DFT results

Compound	Space group	System	lab value	Theory	Remark	Result
O vacancy complexed with added fluorine near the interface of a HfO2 film with its Si(001) substrate	-	0.3 Å into the amorphous HfO2 from interface 1, the upper (001) face of Si against HfO2	-	TASK	one site in one model; a metastable level in HSE06; the same calculation in HSE06 missed its lab check	0/-1 trap level above the silicon valence band edge 0.64 eV
Nb2B3	Cmcm	-	-	LAK	not checked against measurements	areal ballistic conductance for transport normal to the (111) plane 0.731 ×10¹⁵ S/m²; mean ballistic G/A, averaged over all planes 0.694 ×10¹⁵ S/m²
gas-phase dissociative electron attachment e⁻ + Ni(CO)3(PMe3) → Ni(CO)3⁻ + PMe3	-	-	-	r2SCAN-D4//ωB97X-D3(BJ)	not checked against measurements; the double hybrid and the other functionals disagree	thermochemical threshold Eth(0 K) 0.18 eV
hydroxylated m-ZrO2(-111) slab with 4.5 bridge-bonded OH per nm² of surface	-	Zr atom (in C9H24N3Zr; bonded to 3 N, and to 2 O of the surface) of the adsorbed product of the step O-H* + Zr(NEtMe)4 → O-Zr(NEtMe)3* + HNEtMe, coverage 0.75 per nm²	-	r2SCAN on r2SCAN+rVV10 geometries	the product may have lower forms	Bader charge on Zr in the ground state 2.43 e; atoms-in-molecules (AIM) charge on Zr with the core vacancy present and its charge counted 2.38 e; adsorbate Bader electron gain in the core-hole state (overstates charge transfer) 0.40
clean tungsten (110) surface	-	reaction [C2H3O2]* + Hf(NEtMe)4 → NEtMe* + [C2H3O2]Hf(NEtMe)3* (Hf(NEtMe)4 = tetrakis(ethylmethylamido)hafnium) at a full inhibitor layer of acetic acid (bound by AcOH → C2H3O2* + ½ H2; 7.4 per nm²), 1.48 nm² cell, gas at 10 Pa	-	transition-state theory on r2SCAN+rVV10	not checked against measurements; a surface atom is drawn up, over an unknown barrier; from a constrained structure, not a true saddle; the final products' energy is unknown; with estimated vibrations	log10 of the site-normalized net reaction rate in s⁻¹ at 150 °C, with competing channels neglected -95.7; log10 of the site-normalized net reaction rate in s⁻¹ at 250 °C, with competing channels neglected -78.8; log10 of the site-normalized net reaction rate in s⁻¹ at 350 °C, with competing channels neglected -67.3
antipolar orthorhombic (Pbca) ZrO2 with Gd on 6.25% of the cation sites and compensating vacancies on 1.56% of the O sites	-	clamped to the polar phase's (001) plane at 0% biaxial strain, in its own lowest orientation, one quasi-random Zr30Gd2O63 cell	-	DFT (LDA)	not checked against measurements; 4f levels left out	calculated band gap (counting any defect levels) 3.40 eV
GaAs (gallium arsenide)	No. 216	boron replacing gallium at the intrinsic stacking fault on the (111) plane, charge 0	-	r2SCAN (VASP)	-	QTAIM charge of B in the site adjacent to the fault plane 0.2 e; minimum B–As separation for the site nearest the fault plane 2.168 angstrom; off-center displacement of B at the site closest to the fault plane 0.01 angstrom; Bader charge on B in the bulk-like region far from the fault 0.2 e; shortest nearest-neighbour distance d(B–As) at a site remote from the fault 2.168 angstrom; distance of the B atom from its ideal site in the bulk-like region far from the fault 0.00 angstrom
HfZrO4 (hafnium zirconium oxide)	No. 7	Mg-on-Hf substitution, polar orthorhombic phase, Hf and Zr in alternate (001) planes, charge -2, atom: Zr with 7 O at 1.98 to 2.28 Å, 3.6 Å from the defect	-	r2SCAN ΔSCF	such values missed their lab check, which had only other elements	Zr 3d XPS chemical shift relative to the defect-free host -0.45 eV; Zr 3d initial-state CLS vs. defect-free bulk -0.46 eV; final-state relaxation contribution to the Zr 3d BE shift from the perfect-lattice value 0.01 eV
intermetallic RuAl	No. 221	0.2 at.% excess Ru	-	PBEsol + dilute-defect thermodynamics	the same calculation in r2SCAN missed its lab check on diffusion in compounds; a lower path may exist; uses lower magnetic states in which it wasn't relaxed	Q_eff for diffusion via divacancies at 300 °C, E_f + Em 6.14 eV; total effective activation energy Q for diffusion by Al_i at 300 °C, sum of interstitial formation and migration terms 6.40 eV
bare W(110) surface relative to amorphous SiO2 with 4.1 OH nm⁻²	-	initial uptake of HfCl4 after the inhibitor 1,2,4-triazole (100 Pa; a layer with a one-molecule gap in each cell wherever it stays), precursor at 10 Pa	-	transition-state theory on r2SCAN+rVV10 (no better than guessing on published processes)	this method missed its lab check on sticking probabilities; first steps on ideal surfaces, not a film's selectivity; one patch of a glass that a learned potential made; the slab has a lower form; this approach missed its lab check on selectivity; uptake on W(110) may be too high	log10 of the ratio of the uptake rate on W(110) to that on SiO2 at 150 °C 0.0; log10 of the ratio of the uptake rate on W(110) to that on SiO2 at 250 °C 0.0; log10 of the ratio of the uptake rate on W(110) to that on SiO2 at 350 °C 0.0
amorphous indium-zinc oxide (2:1 In:Zn)	-	O atom (bonded to 4 In at 2.14 to 2.28 Å) (the 3rd highest in coupling of 3 such), defect-free, quenched sample 1	-	r2SCAN with semicore states	such values missed their lab check; a learned potential made the glass	C_Q(¹⁷O) -1.92 MHz
gas-phase reaction MnCp(C2Me2)(CO)2 → MnCp(CO)2 + butyne	-	C2Me2: 2-butyne, butyne: 2-butyne	-	a collision-limit estimate on ωB97M-V//PBE0-D3(BJ)	not checked against measurements; unsure, as CCSD(T) disagrees; a ground state's spin is unsure	log10 k∞ (s⁻¹), upper bound, 200 °C 8.4; log10 k∞ (s⁻¹), upper bound, 300 °C 10.4; log10 k∞ (s⁻¹), upper bound, 400 °C 11.8
Li interstitial in a-CaMgSi2O6	-	charge +1, Fermi level at mid-gap, mean over cells' lowest sites	-	DD-PBE0 on r2SCAN geometries	not checked against measurements; a learned potential made the glass	solution energy referenced to the isolated Li atom -4.08 eV
cubic TiSrO3	No. 221	Ru-on-Sr substitution	-	G0W0 from r2SCAN + r2SCAN relaxation energies	less sure for a partly filled d or f shell; the host's gap is unsure; not converged with the cell's size; not checked against measurements	trap level Et − Ev (+/0) 2.23 eV
La2O3 (0001) facet (hexagonal phase, hydroxylated with OH, rearranged) after an areal HCl uptake of 6.7 nm⁻²	-	1.20 nm² cell	-	r2SCAN+rVV10	a rebuilt layer, which a real surface needn't reach	change in vacuum level on surface modification, aligned to the potential in the slab interior 1.67 eV
O vacancy near the interface of monoclinic HfO2 with its (001) face on amorphous SiO2	-	6.0 Å into the amorphous SiO2 from interface 1, total charge 0, reaction: Si-Si + H2 → Si-H + H-Si	-	r2SCAN + harmonic transition-state theory	one path at one site in one model; an end point may not be fully relaxed; only H's modes are counted; no tunnelling; not checked against measurements	kH/kD for the reverse reaction at 125 °C 2.6; kH/kD for the reverse reaction at 400 °C 1.9
Cu	Fm-3m	solute Ru on the (100) surface, unreconstructed, with the step along [011], on the vicinal (9 -1 1) surface with terraces 11.4 Å wide, one Ru per 7.6 Å of step	-	r2SCAN+rVV10 on rescaled PBEsol geometries	not checked against measurements; a single point with large forces left, so relaxing it would change the energy; relaxed with another moment than this method's	terrace-to-step segregation energy (lowest-energy site on each, positive for enrichment at steps) 0.33 eV; ΔE_step per unit step length (Ru, terrace → step) -44 meV/Å; log10 of the step-to-terrace site occupancy ratio (most stable site of each, dilute Boltzmann estimate at 25 °C) 5.6; log10 of the step-to-terrace site occupancy ratio (most stable site of each, dilute Boltzmann estimate at 200 °C) 3.5; log10 of the step-to-terrace site occupancy ratio (most stable site of each, dilute Boltzmann estimate at 400 °C) 2.5
amorphous multicomponent oxide with In, Ga and Zn cations in a mole ratio of 10:1:1	-	In atom (bonded to 5 O and 1 H; to 6 O without the defect; 2.04 Å from the defect) at an O vacancy holding two H (charge +2; as one H on metal and a hydroxyl; the missing O was bonded to 3 In; nearest metals In at 1.8 Å, In at 2.3 Å, In at 2.3 Å, In at 3.2 Å and In at 3.6 Å)	-	DFT (r2SCAN)	not checked against measurements; a learned potential made the glass; without the cell's charged background, about 0.2 eV higher per unit of positive charge; with the core hole its sign may differ	initial-state chemical shift of the In 1s binding energy from its mean in the defect-free film 0.52 eV; initial-state indium 1s core-electron binding energy minus that of the same atom without the defect 0.57 eV
CoSi2 (cobalt silicide)	No. 225	vacancy-mediated Ti diffusion, on Co's site, paired with a vacancy of Co	-	PBEsol on r2SCAN geometries	not checked against measurements	impurity–vacancy binding energy (positive if attractive) 1.37 eV
A15 AlNb3	No. 223	-	a = 5.186 Å (cubic)	DFT (r2SCAN)	the lattice has imaginary phonons at 295 K in one or more functionals	cell parameter a 5.1843 angstrom
w-GaN:Lu with Lu at 16.7% of cation sites	-	(0001) film at -1% biaxial strain, one quasi-random Ga40Lu8N48 cell	-	DFT (LDA)	not checked against measurements	piezoelectrically stiffened longitudinal sound velocity along the c axis 6.76 km s⁻¹
2H-WS2 (P63/mmc) with P on 2.08% of the S sites (7.7×10²⁰ cm⁻³)	-	bulk layered crystal, periodic array of neutral dopants, at the undoped r2SCAN+rVV10 lattice, no spin-orbit coupling	-	LAK on r2SCAN+rVV10 geometries	not checked against measurements	ΔE_VBM (doped minus undoped, host cores aligned) 0.106 eV; retained spectral weight at the valence band maximum (VBM) 95 %; fraction of the valence band edge state on phosphorus 3.3 %; shift of the conduction band minimum on doping, referenced to the host atomic cores 0.029 eV; band-unfolding weight of the CBM state 98 %; P contribution to the conduction band minimum 0.2 %
gas-phase oxidative addition MoCp(CO)(NO) + HI → MoHCpI(CO)(NO)	-	-	-	collision theory for hard spheres 5 Å across	not checked against measurements; no saddle was found, and the real rate may be far lower; may be far slower at low pressure	base-10 logarithm of an upper limit to the limiting high-pressure rate constant k∞ in cm³ molecule⁻¹ s⁻¹ at 100 °C -9.6; base-10 logarithm of an upper limit to the limiting high-pressure rate constant k∞ in cm³ molecule⁻¹ s⁻¹ at 200 °C -9.6; base-10 logarithm of an upper limit to the limiting high-pressure rate constant k∞ in cm³ molecule⁻¹ s⁻¹ at 300 °C -9.5; base-10 logarithm of an upper limit to the limiting high-pressure rate constant k∞ in cm³ molecule⁻¹ s⁻¹ at 400 °C -9.5
Mo	No. 229	O bound to a monovacancy, vacancies in equilibrium, under 1 bar of O2, if no compound forms	-	PBEsol on rescaled r2SCAN geometries	not checked against measurements	log10 of the oxygen solubility (atoms per host atom) at 100 °C -4.1; log10 of the oxygen solubility (atoms per host atom) at 400 °C -4.0; log10 of the oxygen solubility (atoms per host atom) at 800 °C -3.8